{"formula": "orthorhombic Ge4Y2Zn3", "sg": "Cmce, orthorhombic", "xc": "r²SCAN", "Bader partial charge averaged over Y sites [e]": 1.64, "Bader partial charge averaged over Zn sites [e]": 0.11, "Bader partial charge averaged over Ge sites [e]": -0.90}
{"formula": "tetragonal BCoNY", "sg": "P4/nmm, tetragonal", "xc": "r²SCAN", "Bader partial charge averaged over Y sites [e]": 1.94, "Bader partial charge averaged over Co sites [e]": -0.20, "Bader partial charge averaged over B sites [e]": 0.33, "Bader partial charge averaged over N sites [e]": -2.08}